Calculated properties

We ran rev-vdW-DF2 on r²SCAN+rVV10 geometries on one Rh atom on free-standing monolayer h-BN with a single B vacancy (remark: not checked against measurements; leaving the opening costs more) and found that its penetration barrier through the sheet from the landing site is 2.48 eV.
When an iron-on-gallium substitution in wurtzite gallium mononitride (charge -1, spin 2, about Cs symmetry, nucleus: Ga with 4 N at 1.91 to 1.96 Å, 3.17 Å from the atom with the most spin, mean of 2 alike) is calculated with HSE06 (remark: the isotropic part lacks core polarization), the gallium-69 hyperfine parameter along the principal axis of weakest coupling is 9.30 MHz, the ⁶⁹Ga A-tensor eigenvalue of intermediate magnitude is 10.3 MHz and the largest-magnitude principal value of the ⁶⁹Ga hyperfine tensor is 11.8 MHz.
When the adsorbed product of the step O-H* + HfCl4 → O-HfCl3* + HCl on Si0.5Ge0.5(100) surface with OH bound to the Si atom and H to the Ge atom of each dimer, on alternating sides of the row (coverage 0.82 × 10¹⁴ cm⁻²) is calculated with r²SCAN on r²SCAN+rVV10 geometries (remark: one random arrangement of the alloy; the product may have lower forms), the adsorption-induced vacuum level shift ΔE_vac (relative to the surface without adsorbate) is 0.41 eV.
When interstitial arsenic in wurtzite aluminium nitride (P6_3mc) (charge state -1, free-carrier scattering neglected, defect concentration 1 × 10²⁰ cm⁻³, directionally averaged) is calculated with r²SCAN + T-matrix and Boltzmann transport (remark: this method missed its lab check on dopants that give free carriers; the defect's scattering is probably a little low; rough, as an atom is too loosely held to be harmonic), the phonon thermal conductivity at room temperature with mean free paths limited to 20 nm by boundary scattering is 23.4 W/(m·K), the phonon thermal conductivity at room temperature with mean free paths limited to 100 nm by boundary scattering is 40.6 W/(m·K) and the phonon thermal conductivity at room temperature with mean free paths limited to 1000 nm by boundary scattering is 53.0 W/(m·K).